Hg(NH3)4²⁺ (aq), tetrahedral shape, 2S + 1 = 1
functional: ωB97M-V/SMD//B3LYP-D4 with no outer waters
intrinsic atomic orbital charge on Hg: 1.42 e
mean intrinsic atomic orbital charge per ammonia ligand: 0.15 e
intrinsic atomic orbital charge on the most positive H: 0.345 e